Calculated properties

With DFT (r2SCAN), we obtain for O10Rh3V2 (P21/c) a V/N of 10.3 Å³/atom.
With DFT (r2SCAN), we obtain for GaMoN5Zr2 (P1) a calculated smallest valence-to-conduction band separation at the same k-point of 1.07 eV.
Calculations on Bi2Fe4O9 (Pbam) with DFT (r2SCAN) yield a net magnetization of 0.00 Bohr magnetons per atom.
Calculations on Mn2FeB2 (P4/mbm) (double counting: fixed, bands: pbesol, kelvin: 600) with PBEsol+DMFT at 600 K with a fixed double counting yield a spectral weight on magnetic ions normalised to the total at the poorer edge of the DMFT energy gap, assigned 0 if there is no gap or a broad band sets it of 0.00 %.
Calculations on Fe6Al2C (Fm-3m) with DFT (r2SCAN) yield a shear modulus of 55 GPa and a Young's modulus E of 149 GPa.
With DFT (r2SCAN), we obtain for the (310) surface of Co4Pd4Zn (I4/mmm) a γ_surf of 1.82 J/m^2.
Calculations on CoLiPb8Pd8Zr8 (P-42m) with DFT (r2SCAN) yield a formation energy with respect to competing phases of 69 meV per atom and a Fermi-level density of states of 0.28 per eV per atom.
Calculations on Mg3V7Si5O20 (C2/m) with derived from the RPA on the spins' coupling (on r2SCAN+U's orbitals) yield a ΔE_RPA = E(FM) − E(lowest antiparallel order) of 284 meV per magnetic atom.